r2SCAN+rVV10 run on CsTlHg2Cl6 [C2/c] finished: band centre from the valence band top (filled shells, Hg 5d) = -5.75 eV, electrons per atom (filled shells, Cl 3p) = 5.6, band centre from the valence band top (filled shells, Cl 3p) = -1.90 eV
r2SCAN+rVV10 run on Ba2Ge2Se5 [Pnma] finished: band centre from the valence band top (filled shells, Se 4p) = -2.08 eV
r2SCAN+U run on K2UI5 [Pnma] finished: band centre from the valence band top (filled shells, I 5p) = -2.29 eV
r2SCAN+rVV10 run on Tl3SeI [P63/mmc] finished: band centre from the valence band top (filled shells, I 5p) = -1.94 eV
r2SCAN+rVV10 run on CsKTiS3 [C2/c] finished: band centre from the valence band top (filled shells, S 3p) = -1.89 eV
DFT-r2SCAN run on BaRuV2O8 [P-3] finished: band centre from the valence band top (filled shells, O 2p) = -3.85 eV
r2SCAN+rVV10 run on BaIn2As2 [P21/m] finished: band centre from the valence band top (filled shells, As 4s) = -10.56 eV, electrons per atom (filled shells, As 4p) = 4.1, band centre from the valence band top (filled shells, As 4p) = -2.55 eV
r2SCAN+rVV10 run on Cs2AgLaBr6 [Fm-3m] finished: band centre from the valence band top (filled shells, La 4f) = -1.37 eV, electrons per atom (filled shells, Br 4p) = 5.5, band centre from the valence band top (filled shells, Br 4p) = -1.92 eV
r2SCAN+rVV10 run on RbTlTeSe4 [Cm] finished: band centre from the valence band top (filled shells, Te 5s) = -10.76 eV, electrons per atom (filled shells, Te 5p) = 3.7, band centre from the valence band top (filled shells, Te 5p) = -2.88 eV, electrons per atom (filled shells, Se 4p) = 4.4, band centre from the valence band top (filled shells, Se 4p) = -2.62 eV
r2SCAN+rVV10 run on Rb4PbGe3Br12 [Im-3m] finished: band centre from the valence band top (filled shells, Ge 4s) = -7.50 eV, electrons per atom (filled shells, Ge 4p) = 1.7, electrons per atom (filled shells, Br 4p) = 5.5, band centre from the valence band top (filled shells, Br 4p) = -3.43 eV
r2SCAN+rVV10 run on RbAcTiSe4 [P21/m] finished: band centre from the valence band top (filled shells, Ti 3d) = -1.74 eV, electrons per atom (filled shells, Se 4p) = 4.6, band centre from the valence band top (filled shells, Se 4p) = -1.62 eV
r2SCAN+rVV10 run on C30H44P2PtS2 [P-1] finished: band centre from the valence band top (filled shells, H 1s) = -5.94 eV, electrons per atom (filled shells, S 3p) = 4.1, band centre from the valence band top (filled shells, S 3p) = -3.64 eV
DFT-r2SCAN run on AgInGeS4 [I-4] finished: band centre from the valence band top (filled shells, Ge 4s) = -9.95 eV, electrons per atom (filled shells, Ge 4p) = 2.2, electrons per atom (filled shells, S 3p) = 4.6, band centre from the valence band top (filled shells, S 3p) = -2.54 eV
r2SCAN+rVV10 run on K2Ga2As3 [P21/c] finished: band centre from the valence band top (filled shells, As 4s) = -9.97 eV, electrons per atom (filled shells, As 4p) = 3.9, band centre from the valence band top (filled shells, As 4p) = -2.05 eV
r2SCAN+rVV10 run on LiTl3Te2 [Ibam] finished: band centre from the valence band top (filled shells, Te 5p) = -1.97 eV
r2SCAN+rVV10 run on Ba2InTiSe5 [Cmc21] finished: band centre from the valence band top (filled shells, Ti 3d) = -1.89 eV, electrons per atom (filled shells, Se 4p) = 5.0, band centre from the valence band top (filled shells, Se 4p) = -2.77 eV
r2SCAN+rVV10 run on Ra3InS4Cl [I4/mcm] finished: band centre from the valence band top (filled shells, Cl 3p) = -3.00 eV
r2SCAN+rVV10 run on Cs2LiBiCl6 [Fm-3m] finished: band centre from the valence band top (filled shells, Cl 3p) = -1.59 eV
r2SCAN+rVV10 run on NaLa2CuS4 [Cmcm] finished: band centre from the valence band top (filled shells, S 3p) = -2.41 eV
DFT-r2SCAN run on Sr2MnGaS5 [P1] finished: band centre from the valence band top (filled shells, S 3p) = -2.29 eV
r2SCAN+rVV10 run on CsPuSnTe3 [P21/m] finished: band centre from the valence band top (filled shells, Sn 5s) = -6.52 eV, electrons per atom (filled shells, Sn 5p) = 2.2, electrons per atom (filled shells, Te 5s) = 1.7, band centre from the valence band top (filled shells, Te 5s) = -10.70 eV, electrons per atom (filled shells, Te 5p) = 4.5, band centre from the valence band top (filled shells, Te 5p) = -2.09 eV
DFT-r2SCAN run on GdCuTeS [P21/c] finished: band centre from the valence band top (filled shells, Te 5s) = -11.50 eV, electrons per atom (filled shells, Te 5p) = 4.7, band centre from the valence band top (filled shells, Te 5p) = -2.97 eV, electrons per atom (filled shells, S 3p) = 4.7, band centre from the valence band top (filled shells, S 3p) = -3.75 eV
r2SCAN+rVV10 run on PaHTe2 [R3m] finished: band centre from the valence band top (filled shells, Te 5s) = -9.95 eV, electrons per atom (filled shells, Te 5p) = 4.0, band centre from the valence band top (filled shells, Te 5p) = -1.49 eV
r2SCAN+U+rVV10 run on NaPbMnCl6 [C2] finished: band centre from the valence band top (filled shells, Cl 3p) = -2.00 eV